With PBE0-D3(BJ)/SMD//B3LYP-D4, we obtain for the aqueous cleavage of the W-O bond of WO2(OH)-OWO2OH (a cluster model of WO3) by H2PO4⁻ (3 further explicit waters, etchant at 1 mol/L, a path on which the metal first binds the new group) (remark: this method missed its lab check; includes the metal's uptake of water; the metal may hold too few waters; forms with a further bridge, which can be much lower, were left out) a Gibbs energy of the product complex relative to the separated reactants (25 °C) of -51.5 kJ/mol.
With r2SCAN+rVV10, we obtain for the reaction Si-O + NH3 → Si-NH2 + H-O of one molecule with one Si-O bond in amorphous phase of Y2Si2O7 (at a typical 1.64 Å Si–O bond (attacked Si with CN = 4 to O, leaving O bound to 1 Si + 2 Y, angles 121° and 128° to the bond), initial state with the molecule next to it) (remark: a learned potential made the glass; other bonds change too) a distance from the attacked Si to the leaving O of 1.64 Å, a distance from the attacked Si to the molecule's N of 4.07 Å, a distance from the molecule's N to the transferred H of 1.02 Å and a distance from the leaving O to the transferred H of 3.18 Å.
With PBE0-D3(BJ)//ωB97X-D3(BJ), we obtain for the pre-reaction complex of the gas-phase protolysis RuF5 + (CH3)3CNH2 → Ru((CH3)3CNH)F4 + HF (spin-3/2 state) (remark: not checked against measurements) an enthalpy at 298 K relative to the separated reactants of -235.0 kJ/mol.
With HSE06 on r2SCAN geometries, we obtain for an O atom (bonded to 1 In and 2 Ga; 2.77 Å from the defect) at interstitial H (charge +1; as a hydroxyl; nearest metals Ga at 2.4 Å, Ga at 2.4 Å, Zn at 2.6 Å, Zn at 2.7 Å and In at 2.8 Å) in amorphous 1:2:1 indium-gallium-zinc oxide (remark: such values missed their lab check; a learned potential made the glass) a quadrupole coupling C_Q of ¹⁷O of 4.87 MHz.
With r²SCAN, we obtain for W on Cu's site in amorphous Cu50Zr50 (mean over sites) (remark: this method missed its lab check; a learned potential made the glass; some hops differ from the host atom's; only 1 site gave a value; sites were chosen for an easy hop of the host's atom) an activation energy of the vacancy hop relative to Cu's own (barrier difference less binding) of -0.46 eV.
With HSE06, we obtain for a vacant boron site paired with carbon incorporated on the nitrogen sublattice in c-boron nitride (charge 0, spin 1, about C3v symmetry, nucleus: B with 4 N at 1.53 to 1.58 Å, 1.53 Å from the atom with the most spin, mean of 3 alike) (remark: the sign means little, as η is near 1) a quadrupole coupling eQVzz/h of ¹¹B of 0.29 MHz and a field-gradient asymmetry η of 0.90.
Calculations on the reaction Ni(CH2CHCH2)(Cp)* → Ni(cyclo[CCHCHCHCH])(CH2CHCH2)* + H* on Ni/Si-terminated NiSi(111) precovered with 7.8 Ni per nm² (1.16 nm² cell) with r2SCAN+rVV10//rev-vdW-DF2 (remark: the same calculation in rev-vdW-DF2 missed its lab check on clean surfaces' barriers; an adsorbed state may be short-lived) yield an activation barrier from the adsorbed reactant of 0.75 eV.
With PBEsol, we obtain for Ag diffusion along the Σ5(210)[001] STGB in fcc Rh (remark: the same calculation in r2SCAN missed its lab check) an energy of the substitutional Ag above the most stable state of Ag there of 0.00 eV, an energy of the pair of substitutional Ag and a vacancy on Rh sites above the most stable state of Ag there of 0.98 eV and an energy of the Ag interstitial or interstitialcy above the most stable state of Ag there of 1.21 eV.
Calculations on V_O near the a-La2O3/a-HfO2 interface (within a-HfO2, 5.2 Å beyond interface 2, first shell of 3 Hf) with HISS (remark: one site in one model; the glass itself may hold the carrier; not converged with the cell's size; the same calculation in HSE06 missed its lab check) yield a transition level above valence band of amorphous La2O3 (0/-1) of 4.65 eV.
Calculations on the aqueous oxidation of the Ge-Ge bond of Ge(OGeH3)(GeH3)2-GeH3 (a cluster model of germanium under its native oxide) by HO2⁻ (3 extra explicit H2O, [etchant] = 1 M, multistep oxidation pathway) with ωB97M-V/SMD//B3LYP-D4 (remark: this method missed its lab check) yield an electronic energy of the reactant complex relative to the separated reactants of -42.9 kJ/mol, an electronic energy of the intermediate relative to the separated reactants (adduct) of -45.0 kJ/mol, an electronic energy of the second transition state relative to the separated reactants (Ge-O forms, Ge-Ge breaks and O-O breaks) of 18.7 kJ/mol and an electronic energy of the product complex relative to the separated reactants of -409.6 kJ/mol.
With PBEsol on HSE06 geometries, we obtain for fluorine incorporated on the oxygen sublattice paired with aluminum incorporated on the germanium sublattice in α-quartz germanium oxide (P3121, no. 152) (charge -1, spin 1/2, about C1 symmetry, nucleus: O with 2 Ge at 1.73 to 1.79 Å, 1.79 Å from the atom with the most spin, the higher in isotropic coupling's size of 2 such) (remark: this charge is never the stable one) an isotropic ¹⁷O hyperfine coupling a of -91.5 MHz, an axial ¹⁷O hyperfine coupling b (A∥ = a + 2b) of -20.9 MHz, a quadrupole coupling eQVzz/h of ¹⁷O of -6.42 MHz and a net spin on the atom (in its Voronoi cell) of 0.135 electrons.
Calculations on the gas-phase dissociative electron attachment e⁻ + ScEt2(NH2) → ScEt2⁻ + NH2 with B2GP-PLYP-D3(BJ)//ωB97X-D3(BJ) (remark: not checked against measurements) yield a thermochemical threshold energy at 0 K of 3.70 eV.
With r²SCAN, we obtain for Ge-substituted BAs (F-43m, B-site dopant fraction 3.12%, dopant concentration 1.1×10²¹ cm⁻³) (periodic neutral impurities, r2SCAN lattice of the undoped host, spin-orbit coupling neglected) (remark: the same calculation in HSE06 missed its lab check) a Fermi level above the valence band edge of 1.569 eV, an optical effective mass of the electrons of 0.370 m_e and a unscreened plasma energy of 2.06 eV.
With DD-r2SCAN, we obtain for zirconium incorporated on the aluminum sublattice paired with calcium incorporated on the aluminum sublattice in alpha-aluminium oxide (R-3c, no. 167) (ground-state configuration in each charge state) (remark: not checked against measurements) a relaxation volume (charge -1, Fermi level at the valence band top) of 25.1 Å³ and a relaxation volume (charge -1, Fermi level at the conduction band bottom) of 17.1 Å³.
With LAK with a full core hole on r2SCAN geometries, we obtain for an O atom (neighbours Zn at 1.95 Å (which has 4 O), In at 2.10 Å (5 O), In at 2.20 Å (5 O), In at 2.37 Å (6 O); 1.8 Å from the defect) at an O vacancy (charge +2; the missing O was bonded to 2 In and 2 Zn; nearest metals Zn at 1.8 Å, Zn at 2.0 Å, In at 2.4 Å, In at 2.4 Å and Ga at 3.1 Å) in amorphous In-Ga-Zn oxide (In:Ga:Zn = 5:1:3) (1 eV broadening, energy scale calibrated to ZnO's measured peak) (remark: not checked against measurements; a learned potential made the glass; includes a lasting rearrangement of the glass) a peak cross-section of the O K-edge absorption (1st of 3 peaks) of 0.92 Mb, a peak cross-section of the O K-edge absorption (2nd of 3 peaks) of 0.84 Mb and a peak cross-section of the O K-edge absorption (3rd of 3 peaks) of 0.42 Mb.
Calculations on an α-In2Se3-type monolayer of Ga2S2Se (S-Ga-Se-Ga-S from the bottom) (relaxed from a polar start, fourfold metal below and sixfold above) with PBEsol (remark: not checked against measurements) yield a valence band maximum relative to the vacuum above of -6.160 eV and a conduction band minimum relative to the vacuum above of -5.214 eV.